Calculated properties

With r2SCAN, we obtain for GaIn3Zr5 (space group P63/mcm, hexagonal) a density of 7.39 g/cm³, an energy above competing phases of -10 meV/atom, a cohesive energy of 4.75 eV/atom and a states at Fermi level of 0.79 per eV per atom. Calculations on pyrochlore La2Ti2O7 (space group Fd-3m) with r2SCAN yield a density of 5.69 g/cm³, an energy above competing phases of 62 meV/atom and a cohesive energy of 6.94 eV/atom. In the lab, La2Ti2O7 (P21) shows a density of 5.6 g/cm³. Calculations on Rh8V (space group I4/mmm, tetragonal) with r2SCAN yield a density of 11.85 g/cm³, an energy above competing phases of 3 meV/atom, a cohesive energy of 5.55 eV/atom and a states at Fermi level of 0.94 per eV per atom. Calculations on Y2Ba3O5F2 (space group I4/mmm, tetragonal) with r2SCAN yield a density of 5.40 g/cm³, an energy above competing phases of 21 meV/atom and a cohesive energy of 6.10 eV/atom. Calculations on Fe5CaAs3 (space group P21/m, monoclinic) with r2SCAN+rVV10 yield a density of 6.71 g/cm³, an energy above competing phases of 40 meV/atom, a cohesive energy of 4.33 eV/atom and a states at Fermi level of 0.40 per eV per atom. With r2SCAN+rVV10, we obtain for Ti3MnSe6 (space group R-3, rhombohedral) a density of 5.40 g/cm³, an energy above competing phases of 1 meV/atom and a cohesive energy of 4.72 eV/atom. Calculations on Cr3Te2S2 (space group C2/m) with r2SCAN yield a density of 5.23 g/cm³, an energy above competing phases of 14 meV/atom, a cohesive energy of 3.71 eV/atom and a states at Fermi level of 0.31 per eV per atom. Calculations on Na2LiMgCO7P (space group P21/m, monoclinic) with r2SCAN+U yield a density of 2.66 g/cm³. Calculations on Ir2LaSi2 (space group I4/mmm, tetragonal) with r2SCAN yield a density of 10.91 g/cm³, an energy above competing phases of -87 meV/atom, a cohesive energy of 6.62 eV/atom and a states at Fermi level of 0.31 per eV per atom. Calculations on ZrCs2Se3 (space group Cmcm, orthorhombic) with r2SCAN+rVV10 yield a density of 4.47 g/cm³, an energy above competing phases of -83 meV/atom and a cohesive energy of 4.25 eV/atom. With optB86b-vdW, we obtain for SeI2 (space group P42/mnm, tetragonal) a density of 4.55 g/cm³ and an energy above competing phases of 111 meV/atom. With r2SCAN, we obtain for monoclinic NbYO4 a density of 5.53 g/cm³, an energy above competing phases of -113 meV/atom and a cohesive energy of 7.12 eV/atom. Experimentally, it has a density of 5.52 g/cm³. With r2SCAN+rVV10, we obtain for CaInP (space group P4/nmm) a density of 4.05 g/cm³, an energy above competing phases of 46 meV/atom, a cohesive energy of 3.68 eV/atom and a states at Fermi level of 0.25 per eV per atom. Calculations on pyrite-type SiO2 with r2SCAN yield a density of 4.55 g/cm³ and a cohesive energy of 5.93 eV/atom. As measured, SiO2 (amorphous, fused quartz) has a density of 2200 kg/m³ (298 K). As measured, SiO2 (phase not stated) has a cohesive energy of 6.41 eV per atom. With r2SCAN+U+rVV10, we obtain for Cu3NaF7 (space group C2/c, monoclinic) a density of 4.50 g/cm³ and an energy above competing phases of 7 meV/atom. Calculations on Ge2Te3 (space group C2/m, monoclinic) with r2SCAN+rVV10 yield a density of 4.97 g/cm³, an energy above competing phases of 54 meV/atom and a cohesive energy of 3.13 eV/atom.